Calculated properties

Hf2ZrTiN4 (P2/m, #10), +2% (100) biaxial strain
functional: SCAN
average DOS within approximately ±0.2 eV of the Fermi level: 0.348 states/eV per atom

AgInSe2 (R-3m, #166)
functional: PBEsol+D3
average DOS within approximately ±0.2 eV of the Fermi level: 0.361 states/eV per atom
⟨vF⟩: 4.846 10⁵ m/s

TiMo2Se6, 2D slab
functional: GFN1-xTB (tight binding)
average DOS within approximately ±0.2 eV of the Fermi level: 0.396 states/eV per atom

TaP (P-6m2, #187), +2.4% (0001) biaxial strain
functional: PBE
average DOS within approximately ±0.2 eV of the Fermi level: 0.176 states/eV per atom
⟨vF⟩: 3.977 10⁵ m/s
total energy per atom referenced to zero strain: 16.50 meV atom⁻¹
average of the two in-plane principal stresses (tension taken as positive): 6.835 GPa

AuSn2Sb2 (C2/c, #15)
functional: PBEsol
average DOS within approximately ±0.2 eV of the Fermi level: 0.411 states/eV per atom

WAsI (P-6m2, #187)
functional: rev-vdW-DF2
average DOS within approximately ±0.2 eV of the Fermi level: 0.867 states/eV per atom

TiN, +0.75% [111] uniaxial strain
functional: rev-vdW-DF2
average DOS within approximately ±0.2 eV of the Fermi level: 0.423 states/eV per atom
⟨vF⟩: 7.000 10⁵ m/s
total energy per atom referenced to zero strain: 0.684 meV atom⁻¹
uniaxial normal stress (compression negative): 3.123 GPa

Co3Ni3Cd2C2 (P4mm), +1% biaxial strain in the (110) plane
functional: PBE
average DOS within approximately ±0.2 eV of the Fermi level: 0.795 states/eV per atom
near-EF spin polarization: 12.51 %
largest on-site spin moment: 0.394 Bohr magnetons
total energy per atom referenced to zero strain: 2.040 meV atom⁻¹
average of the two in-plane principal stresses (tension taken as positive): 2.904 GPa